Computed values

Sc3AgO in Cmcm by r2SCAN -> mean atomic volume 17.2 Å³ per atom